Computed values

[r2SCAN-L] MoN (space group Pm-3m): DOS near E_F (about ±0.4 eV) = 0.374 states/eV per atom
[r²SCAN] Nb5Fe4Si4 (space group I4/m), neutral Fe-on-Si antisite, 26-atom cell: DOS near E_F (about ±0.4 eV) = 0.636 states/eV per atom, spin polarization near the Fermi level = -6.78 %, total spin magnetic moment of the cell = 20.04 Bohr magnetons, largest local spin magnetic moment μ_spin = 2.517 Bohr magnetons
[r²SCAN] ZrTe (space group P-6m2), Cl substituting for Te, 1 in 18: DOS near E_F (about ±0.4 eV) = 0.348 states/eV per atom
[r²SCAN] BaLaRu₂Ge₂ (space group P4mm, tetragonal), nickel atom occupying a ruthenium lattice site, substituted fraction x = 1/8: DOS near E_F (about ±0.4 eV) = 0.640 states/eV per atom
[BEEF-vdW] Ca2TiRh4As3 (space group P-4m2), neutral Rh-on-As antisite (5-fold site), 30-atom cell: DOS near E_F (about ±0.4 eV) = 0.618 states/eV per atom
[r2SCAN+rVV10+SOC] Co₂AlSi₂ (space group P-3m1, trigonal), cadmium atom occupying an aluminum lattice site, substituted fraction x = 1/9: DOS near E_F (about ±0.4 eV) = 0.350 states/eV per atom
[HSE06] Pt₅Al (space group C2/m, monoclinic), copper atom occupying a platinum lattice site (site 2 of 3), substituted fraction x = 1/30: DOS near E_F (about ±0.4 eV) = 0.557 states/eV per atom
[optPBE-vdW] Mg3Pt12Ge (space group P4/mmm): DOS near E_F (about ±0.4 eV) = 0.700 states/eV per atom
[r²SCAN] Ir7Co (space group Fm-3m), Cu substituting for Co, 1 in 4: DOS near E_F (about ±0.4 eV) = 0.854 states/eV per atom, spin polarization near the Fermi level = -4.46 %, largest local spin magnetic moment μ_spin = 2.280 Bohr magnetons
[r2SCAN-L] Sr₂Ir₄SnSb₃ (space group P-4m2, tetragonal), neutral antimony-on-iridium antisite (site 3 of 3), supercell of 30 atoms: DOS near E_F (about ±0.4 eV) = 0.553 states/eV per atom
[r2SCAN+SOC] HfCo₂B₂ (space group I4/mmm, tetragonal), phosphorus atom occupying a boron lattice site, substituted fraction x = 1/10: DOS near E_F (about ±0.4 eV) = 0.388 states/eV per atom
[BEEF-vdW] Zr₃TiV₆Ir₂ (space group R3m, rhombohedral): DOS near E_F (about ±0.4 eV) = 0.920 states/eV per atom, mixing energy relative to Zr₂V₃Ir and Ti₂V₃Ir in the R-3m structure = 5.457 meV atom⁻¹
[rVV10] Hf₂Pd₂Te₇Cl (space group P-3m1, trigonal), middle pair: DOS near E_F (about ±0.4 eV) = 0.596 states/eV per atom
[optB88-vdW] Sc₄Au₃Sn (space group R-3m, rhombohedral): DOS near E_F (about ±0.4 eV) = 0.816 states/eV per atom
[HSE06] Au₂Ag₇ (space group P-31m, trigonal): DOS near E_F (about ±0.4 eV) = 0.217 states/eV per atom
[HISS] Be₂Ru (space group P6₃/mmc, hexagonal): DOS near E_F (about ±0.4 eV) = 0.415 states/eV per atom
[GGA-PBEsol] MnPt8 (space group I4/mmm), neutral Mn-on-Pt antisite (next to 1 Mn and 11 Pt), 27-atom cell: DOS near E_F (about ±0.4 eV) = 1.095 states/eV per atom, spin polarization near the Fermi level = 29.98 %, largest local spin magnetic moment μ_spin = 3.690 Bohr magnetons
[GGA-PBEsol] BaAlP₂O₈ (space group P-3m1, trigonal): DOS near E_F (about ±0.4 eV) = 0.499 states/eV per atom
[LDA] PtCo₈ (space group I4/mmm, tetragonal): DOS near E_F (about ±0.4 eV) = 1.264 states/eV per atom, spin polarization near the Fermi level = -41.17 %, largest local spin magnetic moment μ_spin = 1.572 Bohr magnetons
[r2SCAN+SOC] fluorite-type nickel disilicide, magnesium atom occupying a silicon lattice site, substituted fraction x = 1/32 (remark: doubtful): DOS near E_F (about ±0.4 eV) = 0.265 states/eV per atom
[GGA-PBEsol] Ag4Al5 (space group C2/m), Mg substituting for Ag (next to 5 Ag and 7 Al), 1 in 12: DOS near E_F (about ±0.4 eV) = 0.328 states/eV per atom
[HSE06] Pd₃Se₄ (space group R-3m, rhombohedral), neutral selenium monovacancy (site 1 of 2), supercell of 28 atoms: DOS near E_F (about ±0.4 eV) = 0.381 states/eV per atom
[GGA-PBEsol] D022 vanadium trialuminide, germanium atom occupying a vanadium lattice site, substituted fraction x = 1/9: DOS near E_F (about ±0.4 eV) = 0.466 states/eV per atom
[HSE06] ScRhPt₂ (space group P4/mmm, tetragonal), neutral scandium monovacancy, supercell of 32 atoms: DOS near E_F (about ±0.4 eV) = 0.638 states/eV per atom
[r2SCAN-L] FePt2Ga (space group I4/mmm), neutral Ga-on-Pt antisite, 32-atom cell: DOS near E_F (about ±0.4 eV) = 0.629 states/eV per atom, spin polarization near the Fermi level = -57.39 %, total spin magnetic moment of the cell = 25.63 Bohr magnetons, largest local spin magnetic moment μ_spin = 2.970 Bohr magnetons
[HSE06+D3(BJ)] WSe₆ICl₆ (space group P-1, triclinic), sulfur atom occupying a selenium lattice site (site 3 of 3), substituted fraction x = 1/12: DOS near E_F (about ±0.4 eV) = 0.287 states/eV per atom
[GGA-PBEsol] HfNb₂VO₈ (space group Cmmm, orthorhombic), phosphorus atom occupying an oxygen lattice site (next to 1 Hf and 2 Nb), substituted fraction x = 1/16: DOS near E_F (about ±0.4 eV) = 0.406 states/eV per atom, spin polarization near the Fermi level = 67.74 %, total spin magnetic moment of the cell = 4.565 Bohr magnetons, largest local spin magnetic moment μ_spin = 1.468 Bohr magnetons
[GGA-PBEsol] Zr5GeSb3 (space group P63/mcm): DOS near E_F (about ±0.4 eV) = 0.474 states/eV per atom
[HISS] FePt3 (space group P63/mmc), neutral H interstitial, 24-atom cell: DOS near E_F (about ±0.4 eV) = 0.278 states/eV per atom, spin polarization near the Fermi level = -44.33 %, total spin magnetic moment of the cell = 32.56 Bohr magnetons, largest local spin magnetic moment μ_spin = 3.913 Bohr magnetons
[r2SCAN-L] Cu2Al3 (space group P-3m1): DOS near E_F (about ±0.4 eV) = 0.254 states/eV per atom
[HSE06] Sc₃PtC (space group Imma, orthorhombic), neutral carbon monovacancy, supercell of 30 atoms: DOS near E_F (about ±0.4 eV) = 0.604 states/eV per atom
[HSE06] NbVW (space group Imma, orthorhombic), neutral vanadium monovacancy, supercell of 36 atoms: DOS near E_F (about ±0.4 eV) = 0.446 states/eV per atom